Simulation summary

Cd2HgZnTe4 in P3m1, no. 156; Stillinger-Weber (force field); incompressibility: 46 GPa
BaSrCr2O6 in Fm-3m, no. 225; PET-OMat-S (machine-learned potential) (remark: not the ground state); incompressibility: 148 GPa